First-principles data

At the PBE level, cubic ZnCd$_{3}$Se$_{4}$ (P$\bar{4}$3m) shows a theoretical energy band gap of 0.62 eV.

At the LAK level, tetragonal Ti$_{3}$Hf$_{2}$C$_{2}$N$_{3}$ (I4/mmm) (+2.4% (001) biaxial strain, out-of-plane dimension fixed) shows a theoretical energy band gap of 0.00 eV.